Computed values

We ran PW91 on a sheet of ZrSnS2TeSe (remark: doubtful: it includes the strain energy of another functional's geometry) and found that its enthalpy of mixing from the two-dimensional end members ZrSnS2Se2 and ZrSnS2Te2 of the same structure type is -0.059 meV/atom.